First-principles data

[r²SCANh] Ag15CuN32P16 [I-4, no. 82]: net spin moment = 0.00 μ_B/atom